Computed values

We ran DFT-LDA on rhombohedral Ag5In (R32, rhombohedral) and found that its density of states within about 0.4 eV of the Fermi level is 0.266 states/eV per atom.
We ran r2SCAN+D3(BJ)-ATM on a neutral Y interstitial in SrCa2YPt (P4/mmm) (30-atom cell) (remark: doubtful: the cell, or its vacuum, may be too small for this result) and found that its density of states within about 0.4 eV of the Fermi level is 0.972 states/eV per atom.
When Cd_Ga in tetragonal Ag6GaZn (P4/mmm, tetragonal) (1 in 4) is calculated with HSE12, the density of states within about 0.4 eV of the Fermi level is 0.242 states/eV per atom.
When C_N in hexagonal InN2Zr3 (P63/mmc, hexagonal) (1 in 12) is calculated with DFT-LDA, the density of states within about 0.4 eV of the Fermi level is 0.485 states/eV per atom.
We ran DFT-LDA on Ge_Sn in rhombohedral Au3Sc4Sn (R-3m, rhombohedral) (1 in 4) and found that its density of states within about 0.4 eV of the Fermi level is 0.850 states/eV per atom.
We ran GGA-PBEsol on a neutral La vacancy (site 1 of 7) in La13Zn2 (P-1) (30-atom cell) and found that its density of states within about 0.4 eV of the Fermi level is 1.410 states/eV per atom.
We ran r²SCAN on neutral V_Ir (site 1 of 2) in orthorhombic Ir3Rh5 (Pmm2, orthorhombic) (32-atom cell) and found that its density of states within about 0.4 eV of the Fermi level is 1.165 states/eV per atom.
When Bi-I is calculated with HISS (remark: doubtful), the density of states within about 0.4 eV of the Fermi level is 0.089 states/eV per atom.
We ran HSE on Pt substituting for Pd in Pd3Te8 (R-3) (1 in 9) and found that its density of states within about 0.4 eV of the Fermi level is 0.417 states/eV per atom.
When Ni_Al in cubic AlGaPdRu (F-43m, cubic) (25% Ni) is calculated with HSE, the density of states within about 0.4 eV of the Fermi level is 0.390 states/eV per atom.
We ran GGA-PBEsol on neutral Y_Ir in tetragonal InIrY2 (P4/mmm, tetragonal) (32-atom cell) and found that its density of states within about 0.4 eV of the Fermi level is 0.663 states/eV per atom.
When neutral Ag_Ca in cubic AgCaInY (F-43m, cubic) (32-atom cell) is calculated with r2SCAN+D3(BJ)-ATM, the density of states within about 0.4 eV of the Fermi level is 0.490 states/eV per atom.